First-principles data

| Formula | Space group | Case | Functional | Remark | Bader charge of the Ar atom in charge state 0 [e] | Bader charge of the Ar atom in charge state -2 [e] |
|---|---|---|---|---|---|---|
| alpha-GeTe | R3m | argon interstitial (Ar(i)) | r²SCAN+rVV10 | the guest may have taken a host atom's site | -0.09 | -0.10 |